Simulation summary

In3Tl3Au2Ni [P-62m]; DFT-PBEsol; bulk modulus B 67 GPa
CoSr2NaN3 [P21/m]; DFT-r2SCAN; bulk modulus B 50 GPa
BaSbF7 [P-1]; DFT-r2SCAN; bulk modulus B 31 GPa
Al3Be2Cu5Y2 [C2/m]; DFT-r2SCAN; bulk modulus B 112 GPa
MnFe2VSbP6O24 [R3]; r2SCAN+U; bulk modulus B 59 GPa
Ni7Al [Fm-3m]; DFT-r2SCAN; bulk modulus B 195 GPa
Cd3PbSi2O9 [P21/c]; DFT-r2SCAN; bulk modulus B 130 GPa
Pd2K [P63/mmc]; DFT-r2SCAN; bulk modulus B 70 GPa
TaIrSrBaO6 [F-43m]; DFT-r2SCAN; bulk modulus B 193 GPa
Pt3Ga2GeSi3 [Imm2]; DFT-r2SCAN; bulk modulus B 152 GPa
KCu3S2 [P-3m1]; DFT-r2SCAN; bulk modulus B 20 GPa
PbSr2O4 [Pbam]; DFT-r2SCAN; bulk modulus B 104 GPa